r²SCAN run on Bi2PuO4Te (space group P4/mmm) finished: abs(m_spin) on Pu (SOC) = 3.62 μB, total spin moment (SOC included) = 3.96 μB per formula unit
r²SCAN+U run on Zn2VWO6 (space group P2_1/c) finished: abs(m_spin) on V (SOC) = 1.54 μB, abs(m_spin) on W (SOC) = 0.42 μB
r²SCAN+rVV10 run on Cs2YbCuCl6 (space group Fm-3m) finished: abs(m_spin) on Yb (SOC) = 0.53 μB, abs(m_spin) on Cu (SOC) = 0.26 μB, total spin moment (SOC included) = 0.89 μB per formula unit
r²SCAN+rVV10 run on Cs3PaU2Te6 (space group C2/m) finished: abs(m_spin) on Pa (SOC) = 1.28 μB, abs(m_spin) on U (SOC) = 2.65 μB
r²SCAN run on Hf2MoB6 (space group P6/mmm) finished: abs(m_spin) on Mo (SOC) = 0.42 μB, total spin moment (SOC included) = 0.57 μB per formula unit
r²SCAN run on TaFe2Ru (space group F-43m) finished: abs(m_spin) on Ta (SOC) = 0.29 μB, abs(m_spin) on Ru (SOC) = 0.57 μB, total spin moment (SOC included) = 4.97 μB per formula unit
r²SCAN+U run on Rb2CrPu3O12 (space group C2/m) finished: abs(m_spin) on Cr (SOC) = 2.24 μB, abs(m_spin) on O (SOC) = 0.11 μB, total spin moment (SOC included) = 7.81 μB per formula unit
r²SCAN+U run on Na3Co2SbO6 (space group C2/m) finished: abs(m_spin) on Co (SOC) = 2.62 μB, total spin moment (SOC included) = 5.99 μB per formula unit
r²SCAN+rVV10 run on CuSb2F8 (space group C2/m) finished: abs(m_spin) on Cu (SOC) = 0.74 μB
r²SCAN run on PaTi6Sn4 (space group R-3m) finished: abs(m_spin) on Pa (SOC) = 0.73 μB, abs(m_spin) on Ti (SOC) = 0.73 μB, total spin moment (SOC included) = 4.55 μB per formula unit
r²SCAN+U run on Tl3ZnMn2F9 (space group P-3m1) finished: abs(m_spin) on Mn (SOC) = 4.26 μB
r²SCAN+U run on Rb2WF6 (space group P-3m1) finished: abs(m_spin) on W (SOC) = 0.91 μB, total spin moment (SOC included) = 1.93 μB per formula unit
r²SCAN run on NiInHfSe3 (space group Cmcm) finished: abs(m_spin) on Ni (SOC) = 0.61 μB
r²SCAN run on Hf5TaCo6 (space group Immm) finished: abs(m_spin) on Hf (SOC) = 0.14 μB, abs(m_spin) on Co (SOC) = 1.46 μB, total spin moment (SOC included) = 6.79 μB per formula unit
r²SCAN+U run on KPuSn2F8 (space group P-1) finished: abs(m_spin) on Pu (SOC) = 4.18 μB, total spin moment (SOC included) = 4.86 μB per formula unit
r²SCAN run on Hf5MnFe4 (space group P4/mmm) finished: abs(m_spin) on Mn (SOC) = 2.95 μB